GW (G0W0 from r²SCAN) run on Cs2 O4 P1 Tl1 (space group Imm2) finished: theoretical smallest direct gap = 5.544 eV, median energy of the optical transitions = 12.34 eV
hybrid DFT (HSE06) run on CdHgSSe (space group P3m1), -2.4% biaxial strain in the (0001) plane finished: theoretical smallest direct gap = 0.691 eV
DFT (LDA) run on WO3 (space group P-421m) finished: theoretical smallest direct gap = 1.100 eV [experiment: WO3 (P21/c): smallest direct gap = 3.5 eV (direct optical gap, photoelectrochemical)]
HSE06+D3 run on C18H16N2O4 (space group P-1), -2% biaxial strain in the (100) plane finished: theoretical smallest direct gap = 3.640 eV, hole mass (harmonic mean over directions) = 3.745 m_e
optPBE-vdW run on ordered Sc0.6Ga0.4N (space group I-4m2) finished: theoretical smallest direct gap = 2.201 eV
HSE06+D3 run on C16H12N8O2 (space group P-1) finished: theoretical smallest direct gap = 3.072 eV, hole mass (harmonic mean over directions) = 3.359 m_e
PBEsol+D3 run on ordered GaSe0.625S0.375 (space group P3m1), under 2 GPa pressure finished: theoretical smallest direct gap = 0.966 eV
DD-RSH-CAM run on Cl4 F2 K2 Te1 (space group I4/mmm) finished: theoretical smallest direct gap = 5.334 eV